TiNi4IrAl2 (space group I4/mmm) (partner: Cu(001)) was studied in r2SCAN, where its r²SCAN adhesion energy per unit area on copper (001) equals 2.77 J/m^2 and its r2SCAN wetting ratio with Cu(001) equals 0.79. Ta5N8F (space group C2/m) (partner: Cu(001)) was studied in r2SCAN, where its r²SCAN adhesion energy per unit area on copper (001) equals 0.17 J/m^2, its r2SCAN wetting ratio with Cu(001) equals 0.05 and its interface energy γ_int with the (001) face of copper from r²SCAN equals 1.97 J/m^2. Ta2N3Cl (space group C2/m) (partner: Cu(001)) was studied in r2SCAN, where its r²SCAN adhesion energy per unit area on copper (001) equals 0.10 J/m^2, its r2SCAN wetting ratio with Cu(001) equals 0.03 and its interface energy γ_int with the (001) face of copper from r²SCAN equals 1.80 J/m^2. Within r2SCAN, Ti2Ni8IrPtAl4 (space group Cmm2) is found to have a r²SCAN adhesion energy per unit area on copper (001) of 2.95 J/m^2 and a r2SCAN wetting ratio with Cu(001) of 0.85. T2-Ta5SiB2 (space group I4/mcm) (partner: Cu(001)) was studied in r2SCAN, where its r²SCAN adhesion energy per unit area on copper (001) equals 3.56 J/m^2. TiWB3 (space group Cmcm) (partner: Cu(001), face: (0 1 0)) was studied in r2SCAN, where its r²SCAN adhesion energy per unit area on copper (001) equals 3.51 J/m^2, its r2SCAN wetting ratio with Cu(001) equals 1.00 and its interface energy γ_int with the (001) face of copper from r²SCAN equals 2.05 J/m^2. Within r2SCAN, TiNi3PtAl (space group I4/mmm) (partner: Cu(001)) is found to have a r²SCAN adhesion energy per unit area on copper (001) of 4.00 J/m^2 and a r2SCAN wetting ratio with Cu(001) of 1.14. ZrGe2N4 (space group P-3m1) (partner: Cu(001)) was studied in r2SCAN, where its r²SCAN adhesion energy per unit area on copper (001) equals 0.35 J/m^2. Within r2SCAN, VW4B3 (space group I4/mcm) (partner: Cu(001)) is found to have a r²SCAN adhesion energy per unit area on copper (001) of 4.15 J/m^2. Within r2SCAN, Ta2N3F (space group Amm2) (partner: Cu(001)) is found to have a r²SCAN adhesion energy per unit area on copper (001) of 0.11 J/m^2, a r2SCAN wetting ratio with Cu(001) of 0.03 and an interface energy γ_int with the (001) face of copper from r²SCAN of 1.93 J/m^2.